DFT results

crystal	space group	case	functional	result
CsCu2Cl3	Cmcm	-	PBEsol	average electron effective mass 0.40 m₀
ScNbS4	P2/m	+2.25% biaxial strain in (100), no Poisson relaxation	PBE+D3(BJ)	density of states within about 0.2 eV of the Fermi energy 0.118 states/eV per atom; strain energy 8.832 meV atom⁻¹; average in-plane stress (tensile positive) 3.289 GPa
Mn2Ni4CdGa	R-3m	-	vdW-DF-cx	net spin moment 1.04 μB/atom
Ca2GaGe	Amm2	-	rev-vdW-DF2	average volume per atom 25.8 Å³/atom